According to DFT (PBEsol), LiSbZr₂O₆ (C2/m) (remark: doubtful) has a directionally averaged hole effective mass (harmonic mean) of 2.545 m_0.
According to DFT (PBEsol), a two-dimensional (2D) nanosheet of B₂PN (+0.8% uniaxial strain along a shortest lattice vector) has a directionally averaged hole effective mass (harmonic mean) of 0.309 m_0, a ΔE vs. the undeformed cell of 1.163 meV/atom and a σ2D (uniaxial, tensile positive) of 1.321 N/m.
At the WC level, MgCd₂Te₃ (P3m1) (+2.4% uniaxial strain along [11-20]) shows a directionally averaged hole effective mass (harmonic mean) of 0.231 m_0.
According to optB86b-vdW, TiSnS₄ (P-3m1) (+2.4% biaxial strain in the (0001) plane) has a directionally averaged hole effective mass (harmonic mean) of 0.668 m_0, a ΔE vs. the undeformed cell of 10.92 meV/atom and a direction-averaged in-plane stress σip (positive for tension) of 3.461 GPa.
At the DFT (PBEsol) level, Ca₃In₂N₄ (C2/c) shows a directionally averaged hole effective mass (harmonic mean) of 0.385 m_0.
According to DFT (PBEsol), Al₃TaO₇ (C222₁) (remark: doubtful) has a directionally averaged hole effective mass (harmonic mean) of 1.820 m_0.
According to DFT (PBEsol), Rb₂Y₂S₃O (Pm) has a directionally averaged hole effective mass (harmonic mean) of 0.634 m_0.
At the DFT (PBE) level, BaTiO₃ (C222₁) shows a directionally averaged hole effective mass (harmonic mean) of 1.879 m_0.
At the DFT (PBEsol) level, low kalsilite (KAlSiO₄) (-2% biaxial strain in the (11-20) plane) (remark: doubtful) shows a directionally averaged hole effective mass (harmonic mean) of 1.983 m_0.
At the DFT-LDA level, h-BN (P6₃/mmc) (-1.5% biaxial strain in the (0001) plane) (remark: doubtful) shows a directionally averaged hole effective mass (harmonic mean) of 0.875 m_0.
According to DFT (PBEsol), Ag₂Ta₈O₂₁ (C2/m) has a directionally averaged hole effective mass (harmonic mean) of 2.721 m_0.
At the WC level, InGa₂AlO₆ (R3) (-1.5% biaxial strain in the (0001) plane, other dimensions held) (remark: doubtful) shows a directionally averaged hole effective mass (harmonic mean) of 1.440 m_0.
At the AM05 level, K₄AlTaCl₁₂ (R-3m) (+1.6% biaxial strain in the (10-10) plane) shows a directionally averaged hole effective mass (harmonic mean) of 2.091 m_0.
According to r2SCAN meta-GGA, BaPbHf₂O₆ (P4/mmm) (-0.8% biaxial strain in the (001) plane) has a directionally averaged hole effective mass (harmonic mean) of 0.572 m_0, a ΔE vs. the undeformed cell of 2.257 meV/atom and a direction-averaged in-plane stress σip (positive for tension) of -3.216 GPa.
According to WC, K₅Cl₃Br₂ (R-3m) (+1.2% shear strain between [0001] and [11-20]) has a directionally averaged hole effective mass (harmonic mean) of 2.333 m_0.
At the DFT (PBE) level, SrPbTiSnO₆ (R3m) (+0.75% uniaxial strain along [0001]) (remark: doubtful) shows a directionally averaged hole effective mass (harmonic mean) of 1.356 m_0.